Calculated properties

formula; case; functional; remark; result
Si–Cl bond scission via acid hydrolysis with H3O⁺(aq) in the post-halogen-etch silicon model cluster SiH(SiH3)2–Cl; adduct-free direct pathway, 1 M etchant, 3 added explicit waters; ωB97M-V/C-PCM//B3LYP-D4; "this method missed its lab check; probably too high, as the hydronium must stay beside the bond"; "free energy of activation ΔG_act (25 °C, max. rise from reactants or any prior minimum) 110.9 kJ mol⁻¹; per-bond log10 TST rate (rate in s⁻¹) for 1 M etchant at T = 25 °C -6.6"
Si–Cl bond scission via acid hydrolysis with H3O⁺(aq) in the post-halogen-etch silicon model cluster Si(SiH3)3–Cl; 3 extra explicit H2O, [etchant] = 1 M, associative pathway; r2SCAN-D4/SMD//B3LYP-D4; "this method missed its lab check; probably too high, as the hydronium must stay beside the bond"; "free energy of activation ΔG_act (25 °C, max. rise from reactants or any prior minimum) 75.0 kJ mol⁻¹; per-bond log10 TST rate (rate in s⁻¹) for 1 M etchant at T = 25 °C -0.3"
reaction Si(OH)3-SiH2OH + H2O (Si-Si cleavage, aqueous, Si cluster model); associative reaction in pure water with 3 more waters included explicitly; ωB97M-V/C-PCM//B3LYP-D4; this method missed its lab check; "free energy of activation ΔG_act (25 °C, max. rise from reactants or any prior minimum) 110.4 kJ mol⁻¹; log₁₀(k_TST/s⁻¹) per bond (pure H₂O, 25 °C) -6.5"
the aqueous cleavage of the Si-N bond of Si(NH2)2F-NHSiH3 (a cluster model of silicon nitride) by OH⁻ with N(CH3)4⁺; 3 further explicit waters, etchant at 1 mol/L, its parts already together, associative path; ωB97M-V/C-PCM//B3LYP-D4; "this method missed its lab check; probably overstates the barrier, as another protonated group would leave first; ωB97M-V's Si-N barriers are far below those from measured etch rates"; "Δ‡G at 25 °C (greatest increase from the reactants or any preceding local minimum, counting those off the path) 54.4 kJ mol⁻¹; log10 of the Eyring rate constant per bond (s⁻¹) at 25 °C and 1 M preassociated etchant 3.3"
Si nitride Si-N scission by H3PO4 (Si(NH2)3-NH2 cluster, aqueous phase); 3 extra explicit H2O, [etchant] = 1 M, associative pathway; PBE0-D3(BJ)/SMD//B3LYP-D4; "this method missed its lab check; ωB97M-V's Si-N barriers are far below those from measured etch rates"; "free energy of activation ΔG_act (25 °C, max. rise from reactants or any prior minimum) 43.9 kJ mol⁻¹; per-bond log10 TST rate (rate in s⁻¹) for 1 M etchant at T = 25 °C 5.1"
aqueous cleavage of the Si-O bond of Si(OSiH3)2(CH3)-OSiH3 (a cluster model of a low-k organosilicate) by water (helped by NH4⁺); 3 extra explicit H2O, [etchant] = 1 M, associative pathway; PBE0-D3(BJ)/SMD//B3LYP-D4; this method missed its lab check; "free energy of activation ΔG_act (25 °C, max. rise from reactants or any prior minimum) 113.3 kJ mol⁻¹; per-bond log10 TST rate (rate in s⁻¹) for 1 M etchant at T = 25 °C -7.1"
reaction in which H2O2 in water oxidizes the germanium–silicon bond of the SiGe model cluster GeH2(SiH3)-SiH3; 3 additional explicit water molecules, 1 M etchant, stepwise oxidation; r2SCAN-D4/SMD//B3LYP-D4; "this method missed its lab check; ωB97M-V's barriers for Ge and SiGe are far above those from measured etch rates"; "free energy of activation ΔG_act (25 °C, max. rise from reactants or any prior minimum) 87.9 kJ mol⁻¹; per-bond log10 TST rate (rate in s⁻¹) for 1 M etchant at T = 25 °C -2.6"
Si(NH2)3-OSiH3 + F⁻ reaction in water (Si–O cleavage, silicon oxynitride cluster model); 3 extra explicit H2O, [etchant] = 1 M, associative pathway; LC-ωPBE-D3(BJ)/SMD//B3LYP-D4; this method missed its lab check; "free energy of activation ΔG_act (25 °C, max. rise from reactants or any prior minimum) 77.6 kJ mol⁻¹; per-bond log10 TST rate (rate in s⁻¹) for 1 M etchant at T = 25 °C -0.8"
splitting of the Ge–Ge bond of the SiGe model cluster Ge(SiH3)2(OH)-GeH3 with water as both reactant and solvent; +3 explicit H2O, pure H2O, direct, no adduct, not the lowest path found; LC-ωPBE-D3(BJ)/SMD//B3LYP-D4; "this method missed its lab check; the vibrations don't confirm a saddle; ωB97M-V's barriers for Ge and SiGe are far above those from measured etch rates"; free energy of activation ΔG_act (25 °C, max. rise from reactants or any prior minimum) 158.9 kJ mol⁻¹
aqueous cleavage of the Si-O bond of Si(CH2Cl)(OH)2-OSiH3 (a cluster model of a low-k film or a silane's monolayer) by acid hydrolysis with H3O⁺; 3 additional explicit H₂O, etchant at 1 mol L⁻¹, alternative pathway (associative) rather than the lowest found; r2SCAN-D4/SMD//B3LYP-D4; "this method missed its lab check; probably too high, as the hydronium must stay beside the bond"; free energy of activation ΔG_act (25 °C, max. rise from reactants or any prior minimum) 99.3 kJ mol⁻¹
HF2⁻ attack on a Si(OH)F2-OSiH3 cluster representing SiO2 with Si–O bond rupture in aqueous medium; no further explicit waters, etchant at 1 mol/L, associative path; r2SCAN-D4/SMD//B3LYP-D4; "this method missed its lab check; with so few waters the separated reactants lie too high, so the etchant seems too reactive"; "free energy of activation ΔG_act (25 °C, max. rise from reactants or any prior minimum) 40.5 kJ mol⁻¹; per-bond log10 TST rate (rate in s⁻¹) for 1 M etchant at T = 25 °C 5.7"
aqueous Si–Si bond cleavage in Si(OH)3-SiH3 (a cluster model of silicon) by H2O with the assistance of H3PO4; 3 extra explicit H2O, [etchant] = 1 M, associative pathway; r2SCAN-D4/SMD//B3LYP-D4; this method missed its lab check; "free energy of activation ΔG_act (25 °C, max. rise from reactants or any prior minimum) 95.1 kJ mol⁻¹; per-bond log10 TST rate (rate in s⁻¹) for 1 M etchant at T = 25 °C -3.9"
aqueous acid attack by H3O⁺ on cluster-modeled SiGe (SiH2(GeH3)-GeH3) with hydrolytic Si-Ge bond rupture; adduct-free direct pathway, 1 M etchant, 3 added explicit waters; ωB97M-V/SMD//B3LYP-D4; "this method missed its lab check; probably too high, as the hydronium must stay beside the bond; ωB97M-V's barriers for Ge and SiGe are far above those from measured etch rates"; "free energy of activation ΔG_act (25 °C, max. rise from reactants or any prior minimum) 165.5 kJ mol⁻¹; per-bond log10 TST rate (rate in s⁻¹) for 1 M etchant at T = 25 °C -16.2; log10 of the bimolecular Eyring rate constant per bond (L mol⁻¹ s⁻¹, 25 °C, dilute limit) -16.2"
the aqueous cleavage of the Si-Sn bond of SiH3-SnH3 (a cluster model of SiGeSn) by HF2⁻; 3 further explicit waters, etchant at 1 mol/L, associative path; PBE0-D3(BJ)/SMD//B3LYP-D4; this method missed its lab check; "free energy of activation ΔG_act (25 °C, max. rise from reactants or any prior minimum) 60.6 kJ mol⁻¹; per-bond log10 TST rate (rate in s⁻¹) for 1 M etchant at T = 25 °C 2.2"
Si–Si cleavage step in silicon wet etching by aqueous HF with H3O⁺ (cluster model Si(SiH3)2(OH)-SiH3); extra explicit H2O: 3, etchant: 1 mol/L, preassociated, mechanism: associative; ωB97M-V/SMD//B3LYP-D4; this method missed its lab check; "free energy of activation ΔG_act (25 °C, max. rise from reactants or any prior minimum) 119.1 kJ mol⁻¹; log10 of the Eyring rate constant per bond (s⁻¹) at 25 °C and 1 M preassociated etchant -8.1"
aqueous-phase scission of the Si-C linkage by HF in the Si(CH3)2(OH)-CH3 cluster representing a low-κ SiCOH dielectric; extra explicit H2O: 3, etchant: 1 mol/L, mechanism: dissociative; PBE0-D3(BJ)/SMD//B3LYP-D4; this method missed its lab check; "free energy of activation ΔG_act (25 °C, max. rise from reactants or any prior minimum) 152.9 kJ mol⁻¹; per-bond log10 TST rate (rate in s⁻¹) for 1 M etchant at T = 25 °C -14.0"
aqueous-phase Si–C bond cleavage by H2O in SiF3-CH(SiH3)2 (SiC or SiCO cluster model); associative reaction in pure water with 3 more waters included explicitly; r2SCAN-D4/SMD//B3LYP-D4; this method missed its lab check; "free energy of activation ΔG_act (25 °C, max. rise from reactants or any prior minimum) 127.5 kJ mol⁻¹; log₁₀(k_TST/s⁻¹) per bond (pure H₂O, 25 °C) -9.5"
Ge–H oxidation reaction of Ge(GeH3)F2-H (a model cluster for germanium) with the HO2⁻ ion in aqueous solution; 3 additional explicit water molecules, 1 M etchant, stepwise oxidation; ωB97M-V/C-PCM//B3LYP-D4; "this method missed its lab check; probably too high, as this functional overestimates saddles with a long O-O bond; ωB97M-V's barriers for Ge and SiGe are far above those from measured etch rates"; "Δ‡G at 25 °C (greatest increase from the reactants or any preceding local minimum, counting those off the path) 127.4 kJ mol⁻¹; per-bond log10 TST rate (rate in s⁻¹) for 1 M etchant at T = 25 °C -9.5"
the aqueous cleavage of the Si-C bond of Si(OSiH3)3-CH3 (a cluster model of a low-k organosilicate) by water; 3 further explicit waters, in pure water, an alternative to the lowest path found, associative path; PBE0-D3(BJ)/SMD//B3LYP-D4; this method missed its lab check; free energy of activation ΔG_act (25 °C, max. rise from reactants or any prior minimum) 203.6 kJ mol⁻¹
the aqueous cleavage of the Si-N bond of Si(NH2)2F-NHSiH3 (a cluster model of silicon nitride) by HF; 6 further explicit waters, etchant at 1 mol/L, associative path; LC-ωPBE-D3(BJ)/SMD//B3LYP-D4; "this method missed its lab check; probably overstates the barrier, as another protonated group would leave first; ωB97M-V's Si-N barriers are far below those from measured etch rates"; "free energy of activation ΔG_act (25 °C, max. rise from reactants or any prior minimum) 60.2 kJ mol⁻¹; per-bond log10 TST rate (rate in s⁻¹) for 1 M etchant at T = 25 °C 2.2"
hydrolytic scission of the Si–N linkage of Si(OH)3-NH2, a molecular model of silicon nitride, facilitated by 1,2-diaminoethane in aqueous medium; 3 extra explicit H2O, [etchant] = 1 M, associative pathway; r2SCAN-D4/SMD//B3LYP-D4; "this method missed its lab check; ωB97M-V's Si-N barriers are far below those from measured etch rates"; "free energy of activation ΔG_act (25 °C, max. rise from reactants or any prior minimum) 34.8 kJ mol⁻¹; per-bond log10 TST rate (rate in s⁻¹) for 1 M etchant at T = 25 °C 6.7"
HCl attack on an In(OH)F(H2O)-OIn(OH)2(H2O) cluster representing In2O3 with In–O bond rupture in aqueous medium; with 3 extra explicit solvent waters and 1 molar etchant (already assembled), an alternative to the lowest-lying pathway found, new ligand first attaches to the metal center; PBE0-D3(BJ)/SMD//B3LYP-D4; "this method missed its lab check; the metal has fewer neighbors than in many solids, so may react far more easily than its film; the metal may hold too few waters; ωB97M-V's barriers on metals are below measured ones; forms with a further bridge, which can be much lower, were left out"; free energy of activation ΔG_act (25 °C, max. rise from reactants or any prior minimum) 39.7 kJ mol⁻¹
In–O bond-breaking reaction of In(OH)2(H2O)-OIn(OH)2(H2O) (In2O3 cluster model) in water with NH2OH as the O-nucleophile; 3 extra explicit H2O, [etchant] = 1 M, incoming ligand coordinates to the metal first; PBE0-D3(BJ)/SMD//B3LYP-D4; "this method missed its lab check; the metal has fewer neighbors than in many solids, so may react far more easily than its film; the metal may hold too few waters; ωB97M-V's barriers on metals are below measured ones; forms with a further bridge, which can be much lower, were left out"; "Δ‡G at 25 °C (greatest increase from the reactants or any preceding local minimum, counting those off the path) 46.3 kJ mol⁻¹; per-bond log10 TST rate (rate in s⁻¹) for 1 M etchant at T = 25 °C 4.7"
Si–N bond cleavage by aqueous NH2O⁻ in the silicon nitride cluster model SiF3-NHSiH3; 3 additional explicit H₂O, etchant at 1 mol L⁻¹, alternative pathway (associative) rather than the lowest found; ωB97M-V/SMD//B3LYP-D4; "this method missed its lab check; rough, as a constrained structure stands in for a saddle; ωB97M-V's Si-N barriers are far below those from measured etch rates"; free energy of activation ΔG_act (25 °C, max. rise from reactants or any prior minimum) 37.6 kJ mol⁻¹
the aqueous cleavage of the Si-O bond of Si(CH3)2(OH)-OSiH3 (a cluster model of a low-k organosilicate) by HF; 3 further explicit waters, etchant at 1 mol/L, an alternative to the lowest path found, associative path; PBE0-D3(BJ)/SMD//B3LYP-D4; this method missed its lab check; free energy of activation ΔG_act (25 °C, max. rise from reactants or any prior minimum) 82.9 kJ mol⁻¹
aqueous cleavage of the Si-O bond of Si(C3H7)(OH)2-OSiH3 (a cluster model of a low-k film or a silane's monolayer) by acid hydrolysis with H3O⁺; 3 extra explicit H2O, [etchant] = 1 M, associative pathway; LC-ωPBE-D3(BJ)/SMD//B3LYP-D4; "this method missed its lab check; probably too high, as the hydronium must stay beside the bond"; "free energy of activation ΔG_act (25 °C, max. rise from reactants or any prior minimum) 91.1 kJ mol⁻¹; per-bond log10 TST rate (rate in s⁻¹) for 1 M etchant at T = 25 °C -3.2"
the aqueous cleavage of the Si-N bond of Si(OH)2-NH in the ring Si(OH)2NH(SiH2NH)2 (a cluster model of silicon nitride) by water; 3 further explicit waters, in pure water, direct path with no adduct; PBE0-D3(BJ)/SMD//B3LYP-D4; "this method missed its lab check; ωB97M-V's Si-N barriers are far below those from measured etch rates"; "free energy of activation ΔG_act (25 °C, max. rise from reactants or any prior minimum) 93.2 kJ mol⁻¹; log₁₀(k_TST/s⁻¹) per bond (pure H₂O, 25 °C) -3.5"
Si-O bond breaking (Ga silicate cluster: Si(OH)3-OGa(OH)2(H2O), attacking species: H2O, solvent: water); associative reaction in pure water with 3 more waters included explicitly; ωB97M-V/C-PCM//B3LYP-D4; "this method missed its lab check; the metal has fewer neighbors than in many solids, so may react far more easily than its film; the metal may hold too few waters; forms with a further bridge, which can be much lower, were left out"; "free energy of activation ΔG_act (25 °C, max. rise from reactants or any prior minimum) 78.4 kJ mol⁻¹; log₁₀(k_TST/s⁻¹) per bond (pure H₂O, 25 °C) -0.9"
the aqueous cleavage of the Si-O bond of Si(OH)3-OSi(OH)3 (a cluster model of SiO2) by water (helped by NH3); 3 further explicit waters, etchant at 1 mol/L, associative path; r2SCAN-D4/SMD//B3LYP-D4; this method missed its lab check; "free energy of activation ΔG_act (25 °C, max. rise from reactants or any prior minimum) 60.7 kJ mol⁻¹; per-bond log10 TST rate (rate in s⁻¹) for 1 M etchant at T = 25 °C 2.2"
the aqueous cleavage of the Si-N bond of Si(NH2)3-N(SiH3)2 (a cluster model of silicon nitride) by F⁻ with NH4⁺; 3 further explicit waters, etchant at 1 mol/L, its parts already together, an alternative to the lowest path found, associative path; ωB97M-V/SMD//B3LYP-D4; "this method missed its lab check; ωB97M-V's Si-N barriers are far below those from measured etch rates"; free energy of activation ΔG_act (25 °C, max. rise from reactants or any prior minimum) 87.0 kJ mol⁻¹
water-induced Si–C bond rupture in a low-κ organosilicate modeled as a Si(OSiH3)2(OH)-CH3 cluster in aqueous solution; associative reaction in pure water with 3 more waters included explicitly; ωB97M-V/SMD//B3LYP-D4; this method missed its lab check; "free energy of activation ΔG_act (25 °C, max. rise from reactants or any prior minimum) 206.0 kJ mol⁻¹; log₁₀(k_TST/s⁻¹) per bond (pure H₂O, 25 °C) -23.3"
aqueous-phase reaction of H2O with Ge(GeH3)3-GeH3 (Ge cluster model) that breaks the Ge-Ge bond; +3 explicit H2O, pure H2O, direct, no adduct, not the lowest path found; ωB97M-V/C-PCM//B3LYP-D4; "this method missed its lab check; ωB97M-V's barriers for Ge and SiGe are far above those from measured etch rates"; free energy of activation ΔG_act (25 °C, max. rise from reactants or any prior minimum) 211.1 kJ mol⁻¹